DFT results

According to HSE06 hybrid DFT, C40 tantalum disilicide in P6_422, no. 181 has a mean density of states in a window of roughly ±0.2 eV centred on EF of 0.279 states/eV per atom. At the HSE06 hybrid DFT level, Ga2Ir3Sr in P6/mmm, no. 191 (remark: doubtful) shows a mean density of states in a window of roughly ±0.2 eV centred on EF of 0.508 states/eV per atom. At the DFT (PBEsol) level, Hf2SSe5W in P3m1, no. 156 shows a mean density of states in a window of roughly ±0.2 eV centred on EF of 0.228 states/eV per atom. At the DFT-LDA level, RhAu2Zn3 in P4/mmm shows a mean density of states in a window of roughly ±0.2 eV centred on EF of 0.264 states/eV per atom. At the vdW-DF3-opt2 level, SnV in R-3m, no. 166 shows a mean density of states in a window of roughly ±0.2 eV centred on EF of 1.304 states/eV per atom, a mean carrier speed at the Fermi energy of 2.789 10⁵ m/s and a ΔE relative to P6/mmm of 368.4 meV per atom. According to AM05, CdCu2Ru2Zn3 in Fmmm, no. 69 ((001) in-plane biaxial strain of +1%) has a mean density of states in a window of roughly ±0.2 eV centred on EF of 0.412 states/eV per atom, an E_strain of 2.459 meV per atom and an average of the two in-plane principal stresses (tension taken as positive) of 2.857 GPa. At the LDA (VWN) level, Ga2Ge in C2/m, no. 12 (remark: doubtful: the cells may differ in a second way, such as a distortion that only some of them made, so their differences needn't come from the stated change) shows a mean density of states in a window of roughly ±0.2 eV centred on EF of 0.417 states/eV per atom and a mean carrier speed at the Fermi energy of 11.79 10⁵ m/s. At the HSE06 hybrid DFT level, TaPt2 in I4/mmm shows a mean density of states in a window of roughly ±0.2 eV centred on EF of 0.298 states/eV per atom and a mean carrier speed at the Fermi energy of 6.537 10⁵ m/s.